First-principles data

Task: estimate the PBEsol result for the band of the Si-O stretch of OH bonded to Si (mixed with the motion of the slab's own bonds; one mode per cell) at the reacting site before the step O-HfCl3* + H → O-HfCl2* + HCl (earlier: HfCl4 binds at O-H and loses Cl as HCl) on α-cristobalite SiO2(101) with 4.9 single silanols per nm² (1.6 nm² cell) (remark: not checked against measurements; rough, from few k-points).
Answer: in-plane IR intensity per cell (x + y) 22 km/mol